Calculated properties

We ran r2SCAN+rVV10 on acetone adsorbed on amorphous SiO2 with 4.1 F per nm² (coverage 0.69 per nm², intact) (remark: one small patch, and a learned potential made the glass; the surface is metastable, as it has a lower form; at best metastable, as a reacted form is lower in r2SCAN+rVV10) and found that its deformation energy of the surface is 0.10 eV, its deformation energy of the adsorbate is 0.01 eV, its interaction energy of the deformed adsorbate and surface is -0.78 eV and its nonlocal dispersion term of the adsorption energy is -0.41 eV.